Simulation summary

Within PET-OMat-S (machine-learned potential), CrZr2Hf3N6 in P2/m, no. 10 (uniaxial [100] strain of -1%) is found to have an E_strained − E_unstrained of 1.017 meV per atom and a stress along the uniaxial loading direction (positive for tension) of -2.844 GPa.

Within DFT (PBEsol), Cs3Cl2Br in P-6m2, no. 187 (uniaxial [0001] strain of +1.6%) is found to have an E_strained − E_unstrained of 0.672 meV per atom and a stress along the uniaxial loading direction (positive for tension) of 0.340 GPa.

SrSb4O6Br2 in I4/mmm, no. 139 (under biaxial strain of +1.5% in the (001) plane) was studied in vdW-DF3-opt1, where its E_strained − E_unstrained equals 4.255 meV per atom and its average in-plane stress (tensile positive) equals 2.643 GPa.

Within PET-OMat-S (machine-learned potential), Ti6W5Al in Immm (-1.5% uniaxial strain along [100]) is found to have an E_strained − E_unstrained of 1.012 meV per atom and a stress along the uniaxial loading direction (positive for tension) of -1.298 GPa.

SnTa2ZrSe8 in P2/m, no. 10 (uniaxial [010] strain of +1%) was studied in r2SCAN+rVV10, where its E_strained − E_unstrained equals 0.783 meV per atom and its stress along the uniaxial loading direction (positive for tension) equals 0.978 GPa.

Within DFT (r2SCAN), In4Al3P5As2 in R3m (+3% uniaxial strain along [11-20], other dimensions held) is found to have an E_strained − E_unstrained of 8.461 meV per atom and a stress along the uniaxial loading direction (positive for tension) of 3.677 GPa.

RhAgP2O8 in C2/m (+3% biaxial strain in the (001) plane, other dimensions held) was studied in MACE-MPA-0 (machine-learned potential), where its E_strained − E_unstrained equals 11.72 meV per atom and its average in-plane stress (tensile positive) equals 4.495 GPa.

Within MACE-MPA-0 (machine-learned potential), ZrSi2 in Cmcm (+2.25% uniaxial strain along [100], other dimensions held) is found to have an E_strained − E_unstrained of 7.322 meV per atom and a stress along the uniaxial loading direction (positive for tension) of 6.126 GPa.

Within DFT (r2SCAN), monoclinic Cu2GeS3 ((100) in-plane biaxial strain of -3%, no out-of-plane cell relaxation) (remark: doubtful: two programs disagree under PBEsol) is found to have an E_strained − E_unstrained of 22.77 meV per atom.

Within DFT (PBEsol), PbTe in P6_3/mmc, no. 194 (uniaxial [0001] strain of -1%) is found to have an E_strained − E_unstrained of 0.457 meV per atom and a stress along the uniaxial loading direction (positive for tension) of -0.398 GPa.

Within MACE-MPA-0 (machine-learned potential), ordered Si1.5Sn0.5C in P3m1, no. 156 (under biaxial strain of +1.5% in the (0001) plane) is found to have an E_strained − E_unstrained of 4.001 meV per atom and an average in-plane stress (tensile positive) of 2.763 GPa.

Within r2SCAN+D3(BJ), Sn2TiZr2Se10 in P3m1, no. 156 (uniaxial [1-100] strain of -1.6%) is found to have an E_strained − E_unstrained of 2.326 meV per atom and a stress along the uniaxial loading direction (positive for tension) of -1.793 GPa.